{"compound": "Ca3Au4In2", "space_group": "C2/m", "method": "r2SCAN", "width of the hyperbolic frequency range [eV]": 0.00, "avg. Im ε_inter for λ from 800 to 2500 nm": 33}
{"compound": "Sr3LaFe2O8", "space_group": "Amm2", "method": "r2SCAN+U", "average Bader volume per Sr atom [Å³]": 16.0, "average Bader volume per La atom [Å³]": 18.3, "average Bader volume per Fe atom [Å³]": 7.0, "average Bader volume per O atom [Å³]": 13.4}
{"compound": "Sr4Al3Sn", "space_group": "Pmm2, no. 25", "method": "r2SCAN", "Fermi-level DOS including spin-orbit effects [per eV per atom]": 0.59}
{"compound": "TiPd2Bi", "space_group": "P4/mmm, no. 123", "method": "r2SCAN", "position of the reflectivity dip [nm]": 750, "dip reflectivity R_dip [%]": 55}
{"compound": "Ca3Pd7Ag2", "space_group": "R-3m, no. 166", "method": "r2SCAN", "Ca 3d partial density of states at the Fermi level per eV per Ca atom": 0.12, "Pd 4d partial density of states at the Fermi level per eV per Pd atom": 0.37, "Ag 4d partial density of states at the Fermi level per eV per Ag atom": 0.032}
{"compound": "ordered Hf0.25Ti0.75", "space_group": "P63/mmc, no. 194", "method": "r2SCAN", "reflectivity at 450 nm [%]": 58, "reflectivity at 550 nm [%]": 62, "reflectivity at 633 nm [%]": 59, "reflectivity at 650 nm [%]": 60}
{"compound": "SrAg3Au", "space_group": "Cmcm, no. 63", "method": "r2SCAN", "ratio of absorption cross-section to particle volume for a small sphere suspended in water at wavelengths of 400 to 700 nm [μm²/μm³]": 40, "ratio of absorption cross-section to particle volume for a small sphere suspended in water at wavelengths of 700 to 1350 nm [μm²/μm³]": 6.0}
{"compound": "alpha-CrPO4-type SrCo2Fe(PO4)3", "method": "HSE06", "theoretical lowest direct bandgap [eV]": 2.66}